Cu Σ9(221) grain boundary; DFT (r2SCAN); grain boundary energy per unit area 0.867 J/m²; excess volume per unit area 0.297 Å; specific GB resistivity γ 0.2539 fΩ m²
substitutional P on Si site 1 (2 Ti and 3 Si neighbors) in the film of the amorphous Ti<sub>0.33</sub>Si<sub>0.67</sub>/Si contact (sample 1); PET-MAD (a learned potential, unrelaxed); bulk-to-site segregation energy -0.708 eV
oxygen chemisorbed on a one-atom-thick titanium overlayer on iridium on the (111) face of platinum at +0.6 percent strain; the mean of r²SCAN and BEEF-vdW; adsorption energy ΔE_O at θ = 1/4 ML -6.67 eV; ΔWF at 1/4 ML coverage 0.18 eV; ΔE<sub>swap</sub> of the top two layers with O adsorbed 0.96 eV/atom
insertion reaction of AlBr with the H<sub>3</sub>Si–GeH<sub>3</sub> σ bond; CCSD(T) (PySCF, basis: jun-cc-pV(T+d)Z); insertion TS energy relative to isolated reactants 116.89 kJ/mol; singlet–triplet gap of the inserting species 274.22 kJ/mol
C-doped Mo Σ19(116) grain boundary (dopants in interstitial positions 1 and 2); LDA (CP2K, on a learned potential's structure); specific GB resistivity γ 1.114 fΩ m²
oxygen adlayer on an Ir(111) slab strained by +2.5%; HSE06 (our DFT code); adsorption energy ΔE_O at θ = 1/4 ML -1.45 eV; O adsorption energy (θ = 1/4 → 1/2 ML) -1.22 eV; differential O adsorption energy from 1/2 to 1 ML -0.796 eV; ΔWF at 1/4 ML coverage 0.30 eV
oxygen adlayer on a Tc(0001) slab strained by -3%; the mean of r²SCAN and BEEF-vdW; adsorption energy ΔE_O at θ = 1/4 ML -3.42 eV; O adsorption energy (θ = 1/4 → 1/2 ML) -3.14 eV; differential O adsorption energy from 1/2 to 1 ML -2.61 eV; ΔWF at 1/4 ML coverage 0.41 eV; frequency of the oxygen vibration normal to the surface at 1/4 ML coverage 535 cm-1; ΔE<sub>swap</sub> of the top two layers with O adsorbed 0.00 eV/atom
S-doped Rh Σ3(111) grain boundary (interstitial site 1); r²SCAN (VASP, on a learned potential's structure, coarse mesh); segregation energy per point defect -0.125 eV